Calculated properties

An O atom (bonded to H and C, and to Ti of the surface; donating an H bond to N) of intact adsorbed BuOH on clean (100)-oriented TiN surface (coverage 0.86 × 10¹⁴ cm⁻²) was studied in r2SCAN on r2SCAN+rVV10 geometries, where its Bader charge of O (ground state) equals -1.25 e.
Silicon-site aluminum in sinoite (Si<sub>2</sub>N<sub>2</sub>O) (net charge -1 e) was studied in DFT (r2SCAN), where its Bader charge of O (one atom 1.7 Å from the defect's centre) equals -1.63 e, its Bader charge of N (mean over 3 atoms 1.8 Å from the defect's centre) equals -2.31 e, its Bader charge of Si (mean over 5 atoms 3.0 Å from the defect's centre) equals 3.12 e, its Bader charge of Si (mean over 2 atoms 3.1 Å from the defect's centre) equals 3.12 e, its Bader charge of N (mean over 2 atoms 3.2 Å from the defect's centre) equals -2.31 e and its Bader charge of O (one atom 3.4 Å from the defect's centre) equals -1.64 e.
Within r2SCAN on r2SCAN+rVV10 geometries, an O atom (in C5MoO5; bonded to C, and to W of the surface; one of 2 alike) of reacted Mo(CO)6 (split into C5MoO5 (on W) and CO (on W)) on bare W(110) (coverage 0.88 per nm²) (remark: other products may be lower) is found to have a Bader charge of O (ground state) of -1.11 e, a Bader charge of O (with the core hole, counting its charge) of -0.74 e and an adsorbate's gain of Bader electrons with the core hole (which overstates the charge transfer) of 0.87.
Within DFT (r2SCAN), Hg on Sn's site in rutile SnO2 (P42/mnm) (charge -2, atom: O with 2 Sn at 1.97 to 1.98 Å and 1 Hg at 2.29 Å, 2.3 Å from the defect) is found to have a Bader charge of O (ground state) of -1.26 e and a change in the Bader charge of O (from the perfect crystal) of 0.03 e.
Within r2SCAN on r2SCAN+rVV10 geometries, an O atom (in C5H13O2Si; bonded to C and Si; accepting an H bond from O; one of 2 alike) of the adsorbed product of the step O-H* + Si(nPr)(OMe)3 → O-Si(nPr)(OMe)2* + MeOH on a-SiO<sub>2</sub> functionalized with OH at 4.1 groups/nm² (coverage 0.69 × 10¹⁴ cm⁻²) (remark: one small patch, and a learned potential made the glass; the surface is metastable, as it has a lower form; the product may have lower forms) is found to have a Bader charge of O (ground state) of -1.40 e, a Bader charge of O (with the core hole, counting its charge) of -0.79 e and an adsorbate's gain of Bader electrons with the core hole (which overstates the charge transfer) of 0.10.
Within r2SCAN on r2SCAN+rVV10 geometries, an O atom (bonded to H and C; donating an H bond to O) of gaseous acetylacetone (enol) (Hacac) (isolated gas-phase molecule) is found to have a Bader charge of O (ground state) of -1.23 e and a Bader charge of O (with the core hole, counting its charge) of -0.72 e.
A zinc vacancy defect in ZnGaInO<sub>4</sub> (P2/m, no. 10) (ordered rows of gallium and zinc, defect charge -2) was studied in DFT (r2SCAN), where its Bader charge of O (one atom 2.0 Å from the defect's centre) equals -1.21 e, its Bader charge of O (mean over 3 atoms 2.1 Å from the defect's centre) equals -1.27 e, its Bader charge of O (one atom 2.6 Å from the defect's centre) equals -1.29 e, its Bader charge of Zn (one atom 3.1 Å from the defect's centre) equals 1.35 e, its Bader charge of Ga (mean over 2 atoms 3.1 Å from the defect's centre) equals 1.93 e and its Bader charge of Zn (mean over 2 atoms 3.2 Å from the defect's centre) equals 1.33 e.
A surface O atom (bonded to 2 H and Al; donating an H bond to Cl, donating an H bond to O; 0.1 Å above the adsorbate-free surface's top heavy atom) beside reacted HCl (split into Cl (with no bond to the surface) and H (on O)) on AlN(10-10) with 1 ML of OH on Al and 1 ML of H on N (1 ML = one per top-layer atom of that element) (coverage 1.08 × 10¹⁴ cm⁻²) was studied in r2SCAN on r2SCAN+rVV10 geometries (remark: the surface is metastable, as it has a lower form; other products may be lower), where its Bader charge of O (ground state) equals -1.46 e and its Bader charge of O (with the core hole, counting its charge) equals -0.88 e.
Within DFT (r2SCAN), an O atom (bonded to 1 Ta at 1.72 Å; 4.0 Å into the amorphous Ta2O5 from the electrode's outer plane) in a stack of amorphous Ta2O5 between TiN(001) electrodes (remark: one small model of the interface) is found to have a Bader charge of O (ground state) of -0.98 e.
An O atom (in OS; bonded to S, and to Ru of the surface) of reacted SOCl2 (split into OS (on Ru) and 2 × Cl (on Ru)) on (2×2)-O/Ru(0001) (0.25 ML, hcp hollow) (coverage 0.99 × 10¹⁴ cm⁻²) was studied in r2SCAN on r2SCAN+rVV10 geometries (remark: other products may be lower), where its Bader charge of O (ground state) equals -1.06 e, its Bader charge of O (with the core hole, counting its charge) equals -0.72 e and its adsorbate's gain of Bader electrons with the core hole (which overstates the charge transfer) equals 0.84.
A surface O atom (bonded to 3 Hf, and to In of the adsorbate; 2.5 Å below the adsorbate-free surface's top heavy atom) beside intact adsorbed InMe3 on a-HfO<sub>2</sub> functionalized with OH at 6.7 groups/nm² (coverage 0.84 × 10¹⁴ cm⁻²) was studied in r2SCAN on r2SCAN+rVV10 geometries (remark: one small patch, and a learned potential made the glass), where its Bader charge of O (ground state) equals -1.36 e and its Bader charge of O (with the core hole, counting its charge) equals -0.84 e.
Within r2SCAN on r2SCAN+rVV10 geometries, an O atom (bonded to C and Si, and to Si of the surface) of intact adsorbed Si(OEt)4 on adsorbate-free Si(100) with buckled Si-Si dimers in a p(2×2) arrangement (coverage 0.85 × 10¹⁴ cm⁻²) (remark: at best metastable, as a reacted form is lower) is found to have a Bader charge of O (ground state) of -1.46 e, a Bader charge of O (with the core hole, counting its charge) of -0.88 e and an adsorbate's gain of Bader electrons with the core hole (which overstates the charge transfer) of 0.18.
Ga on Al's site next to interstitial H in α-Al2O3 (R-3c) (charge +1, atom: O with 1 H at 1.00 Å, 3 Al at 1.91 to 2.17 Å and 1 Ga at 2.28 Å, 1.0 Å from the defect) was studied in DFT (r2SCAN), where its Bader charge of O (ground state) equals -1.54 e and its change in the Bader charge of O (from the perfect crystal) equals 0.14 e.
Within r2SCAN on r2SCAN+rVV10 geometries, an O atom (bonded to C, and to Ta of the surface) of intact adsorbed acetic acid on clean (100) facet of the cubic polymorph of TaN (distorted structure) (coverage 0.65 × 10¹⁴ cm⁻²) (remark: the thin slab distorts; the surface is metastable, as it has a lower form; at best metastable, as a reacted form is lower) is found to have a Bader charge of O (ground state) of -1.22 e, a Bader charge of O (with the core hole, counting its charge) of -0.73 e and an adsorbate's gain of Bader electrons with the core hole (which overstates the charge transfer) of 0.52.
Within DFT (r2SCAN), the complex formed by zinc-site sodium and zinc-site aluminum in ZnO (charge 0, atom: O with 1 Al at 1.75 Å, 2 Zn at 1.98 to 1.99 Å and 1 Na at 2.23 Å, 1.7 Å from the defect) is found to have a Bader charge of O (ground state) of -1.47 e and a change in the Bader charge of O (from the perfect crystal) of -0.20 e.
Within DFT (r2SCAN), the complex formed by an oxygen interstitial defect and a germanium vacancy defect in zinc-blende Si<sub>0.5</sub>Ge<sub>0.5</sub> (F-43m, no. 216) (an ordered alloy, charge 0, atom: O with 2 Si at 1.69 Å, part of the defect) is found to have a Bader charge of O (ground state) of -1.67 e.